Simulation summary

At the DFT (PBEsol) level, Al6P5N (P31m) (-1.2% biaxial strain in the (0001) plane) shows a cell volume per atom of 18.0 Å³ per atom.
According to DFT (PBE), a freestanding sheet of GeSb2Se2Te2 has an a of 4.130 Å, a mean nearest-neighbour distance of 2.876 Å and a geometric thickness (center to center of the outermost atoms) of 10.84 Å.
According to SCAN, ordered Sn0.75Si0.25 (P3m1, #156) (biaxially strained by -1% in the (0001) plane) has a ΔE vs. the undeformed cell of 2.399 meV atom⁻¹ and a mean biaxial stress (tension positive) of -1.239 GPa.
At the DFT (PBEsol) level, rock-salt SnP (Fm-3m) (-4.5% uniaxial strain along [001]) (remark: doubtful) shows a ΔE vs. the undeformed cell of 27.83 meV atom⁻¹.